Formula	System	Functional	Shortest Ti-Si distance (adsorbate Ti, surface Si) [angstrom]	Maximum Ti-F bond length within the adsorbate [angstrom]
TiF2 adsorbed on Si-terminated C54-TiSi2(111) precovered with 8.8 Si per nm²	1.36 nm² cell	rev-vdW-DF2	2.63	1.80